When B2 ScAl (Pm-3m) is calculated with r2SCAN, the energy of the cheapest swap of two unlike atoms is 1.53 eV. We ran r2SCAN on GaZr3C (Cmcm) and found that its formation energy is -0.8 eV per atom. We ran r2SCAN+rVV10 on Zn16Ba2Li (R3m) and found that its density is 6.72 g/cm³, its energy above competing phases is 71 meV/atom, its cohesive energy is 1.90 eV/atom and its states at Fermi level is 0.40 per eV per atom. We ran r2SCANh on AlGa7Cd8P8S8 (P1) and found that its computed band gap with spin-orbit coupling is 2.32 eV, its density is 4.45 g/cm³ and its energy above competing phases is 38 meV/atom. We ran r2SCAN on Cu2AgSbS4 (I-42m) and found that its formation energy is -0.3 eV per atom. We ran r2SCAN on YNaRb2Cl6 (Fm-3m) and found that its computed least direct gap is 5.66 eV. We ran r2SCAN on RuZn9Mg17O27 (R3m) and found that its volume is 9 Å³ per atom. When the (017) surface of Ta2HfB4 (Immm) is calculated with r2SCAN, the surface energy is 3.5 J/m².